PdCd7Ag16Ge8S32 in #1 was studied in HSEsol, where its magnetic moment per atom equals 0.00 μB per atom.
Within r²SCAN, Sr3S2F2 in #199 is found to have a magnetic moment per atom of 0.00 μB per atom.
Within r²SCANh, Pb16Zr4Ti12O47Se in I4mm is found to have a magnetic moment per atom of 0.00 μB per atom.
Within HSE06, TiGe3Si8N16 in #6 is found to have a magnetic moment per atom of 0.00 μB per atom.